- Zr$_{3}$PtCu$_{2}$Al$_{3}$ (P$\bar{6}$2m, #189), (10$\bar{1}$0) surface plane, 22.7-Å-thick slab: GAM work function φ 3.25 eV
- NbIrNiZn (I$\bar{4}$m2, #119), substitutional Li on the Ni site (LiNi), 1/8 substitution: MACE-MPA-0 (machine-learned potential) ΔE$_{sub}$ 0.44 eV
- Hf$_{3}$ZrS$_{2}$Se$_{6}$ (Cm, #8), neutral vacancy on the Se sublattice (VSe) (site 1 of 4), 36-atom simulation cell, with respect to the elemental phases: rVV10 (remark: doubtful: it relaxed to a cell whose proportions differ from the given one's by over 8%) energy of formation 3.04 eV
- Mg$_{8}$SiGe$_{3}$O$_{16}$ (Pm, #6): rigid-ion Morse (force field) polycrystalline shear wave velocity 3.690 km s⁻¹, Debye temperature from elastic constants 551.8 K
- PtSbAs (P2$_{1}$3, #198), neutral Sb-on-As antisite defect (SbAs), 48 atoms/cell: DFT-HSE06 computed max. energy gap near E$_{F}$ 0.290 eV, computed energy gap between occupied and unoccupied states 0.290 eV
- Cu$_{2}$ZrTe$_{3}$ (C2/m, #12): DFT-r2SCAN cell length a 20.55 Å, b lattice parameter 4.092 Å, unit-cell parameter c 7.358 Å, D$_{calc}$ 6.535 g/cm^3, ⟨d$_{NN}$⟩ 2.621 Å, lattice angle β of the conventional cell 99.09 degrees
- Rb$_{2}$LiAs (Cmcm, #63), (0 1 0) surface plane, 20.5-Å-thick slab: DFT-PBEsol EA 1.87 eV
- Pd$_{2}$In (C2/m, #12), (1 1 0) surface plane, 11.1-Å-thick slab: BEEF-vdW density of electronic states g(E) within roughly 0.2 eV on either side of the Fermi level 0.384 states/eV per atom